Computed values

Crystal; Space group; Case; Theory; Calculated energy gap [eV]
Ca4Ga2Al intermetallic; R-3m, rhombohedral; -; MS0; 0.00
NbRu5Si4; P4/mmm; (101) surface, 8.6 Å film; r2SCAN meta-GGA; 0.00
CaLa2Zn3 intermetallic; P4/mmm, tetragonal; -; DFT (PBEsol); 0.00
AlBiS2 (aluminum bismuth sulfide); R-3m, rhombohedral; (11-20) surface plane, t_film = 7.0 Å; HISS; 0.64